Hf-Cu-Al compound HfCu4Al (F-43m) | r²SCAN | electron-phonon coupling parameter: 0.368 | electron mean free path (EMFP) at 300 K: 5.574 nm
RuB (ruthenium monoboride) (I41md) | GGA-PBEsol | volume per atom: 10.0 Å³/atom
Ti2PtNiGe2 (titanium platinum nickel germanide) (R3m) | TASK | directionally averaged hole effective mass (harmonic mean): 0.762 m_0
AlZnAsO (Pca21) | SevenNet-l3i5 (machine-learned potential) | Hill-averaged shear modulus G_H: 27.27 GPa | polycrystalline Young's modulus (Hill): 73.10 GPa | Poisson's ratio from the Hill-averaged bulk and shear moduli: 0.340 | longitudinal sound velocity v_l (polycrystalline): 5.029 km/s | shear sound speed (polycrystalline): 2.474 km/s | θ_D^el: 321.2 K